Formula; Symmetry; Functional; Result
Sr4LaMn5O15; C2/m; r2SCAN+U; elastic stiffness C46 -5.5 GPa
Ni3RuSi4; Pm; r2SCAN; "elastic stiffness C44 128 GPa; elastic stiffness C55 141 GPa; elastic stiffness C66 137 GPa; elastic stiffness C15 5.8 GPa; elastic stiffness C25 -1.1 GPa; elastic stiffness C35 -1.2 GPa"
Li4BaCu3F12; Im-3; r2SCAN; "elastic stiffness C11 133 GPa; elastic stiffness C12 37.9 GPa; elastic stiffness C44 36.9 GPa"
Ba3Zn4Ga2; C2/m; r2SCAN; elastic stiffness C46 -6.5 GPa